Compound & Symmetry & Theory & Calculated smallest direct gap [eV] \\
\hline
InFeNa2O4 & P2/m, #10 & HSE06 hybrid DFT & 3.58 \\
Fe3Ni2F10 & C2/m, #12 & r2SCAN+U & 3.17 \\